First-principles data

Compound  Space group  measured  Method  Enthalpy of formation [eV atom⁻¹]
InAu3Pd4  I4/mmm, No. 139  -  r²SCAN  -0.3
FeMnTi2  P4/mmm, No. 123  -  r²SCAN  -0.2
HgAsP  P1, No. 1  -  r²SCAN  0.1
CrSO4·5H2O  P-1, No. 2  -  r2SCAN+U+rVV10  -1.3
CoZnGe  P4/nmm  -  r²SCAN  0.0
IrNi3Y2As4  P-4m2, No. 115  -  r²SCAN  -0.8
Zn2PdY2  C2/m, No. 12  -  r²SCAN  -0.6
RbKCoCl4  P21/m  -  r2SCAN+U+rVV10  -1.8
Au4Si  C2221, No. 20  -  r²SCAN  0.0
AgTi5Sb3  P63/mcm, No. 193  -  r²SCAN  -0.5
K4PH  C2/c  -  r2SCAN+rVV10  -0.3
Ba2SrZn9  R-3m  -  r²SCAN  -0.2
Co7Ca3B2  R-3m, No. 166  -  r²SCAN  0.0
Zn2Ni4Y3  Amm2, No. 38  -  r²SCAN  -0.4
CoFe2Ti3  P-3m1, No. 164  -  r²SCAN  -0.3
GaPbRbSe3  Cmcm, No. 63  -  r2SCAN+rVV10  -0.9
KBBr4  Pmn21, No. 31  -  r2SCAN+rVV10  -1.0
CaCu2Au10  Fmmm  -  r²SCAN  -0.2
Al2C  P-3m1, No. 164  -  r²SCAN  -0.1
Al3HfSc12  P4/mmm, No. 123  -  r²SCAN  -0.2
Ag4Cl6F  C2, No. 5  -  r2SCAN+rVV10  -0.7
MoV2  I4/mmm, No. 139  -  r²SCAN  -0.1
V2Co2MgO8  Pm, No. 6  -  r2SCAN+U  -2.1
Ni5Na3O10  P-1, No. 2  -  r2SCAN+U  -1.2
NiN2O6  R-3, No. 148  NiN2O6 (phase not stated): formation enthalpy = -102.2 kcal/mol (298 K)  r2SCAN+U  -0.6
C3H10N2O5  Pna21, No. 33  -  r2SCAN+rVV10  -0.8
NiMnLaP2  I-4m2, No. 119  -  r²SCAN  -1.0
FrScPuSe5  Cmcm  -  r2SCAN+rVV10  -1.6
UCsSe2F  P21/m, No. 11  -  r2SCAN+rVV10  -2.2
Ir5VHf6  Cmmm, No. 65  -  r²SCAN  -0.8
Cd3Au10Y4  Cmce, No. 64  -  r²SCAN  -0.7
RuGaAcO6  P-31c, No. 163  -  r²SCAN  -2.0